Cu2Sb-type manganese aluminum germanide; PBEsol; DOS within ~0.4 eV of E_F 0.550 states/eV per atom; spin polarisation of the electronic states near the Fermi level -40.10 %; maximum atom-resolved spin moment 1.754 μ_B; vs measured: ordered moment = 1.7 μB (Cu2Sb type, for Mn, M(I) site)
trigonal InAl5As3Sb3 [P3m1]; M05; theoretical width of the largest electronic gap close to E_F 1.736 eV; theoretical HOMO-LUMO energy gap ΔE_HL 1.736 eV
Cu2Ge3O8 [C2/m], (100) surface, 9.6 Å film; r2SCAN (remark: not the ground state); net spin moment 0.15 μB/atom
(100)-oriented tetragonal TaSiP surface [P4/nmm], slab thickness = 5.1 Å; PBEsol; surface energy γ 2.39 J m⁻²
(001)-oriented monoclinic Pt2Pd5 surface [C2/m], slab thickness = 12.2 Å; WC (remark: doubtful: it includes the strain energy of another functional's geometry); surface energy γ 2.15 J m⁻²
trigonal Hf2TaNb3N6 [P3m1]; BEEF-vdW; DOS within ~0.4 eV of E_F 0.273 states/eV per atom
Nb2W5 [R-3m]; PBEsol; volume 16.1 Å³/atom
Y6As3TeS2 [C2/m], neutral Y vacancy (next to 3 As, 1 S and 2 Te), 36-atom cell; r2SCAN; average outward movement of the atoms coordinating the defect site -0.027 Å; largest host-atom relaxation distance 0.142 Å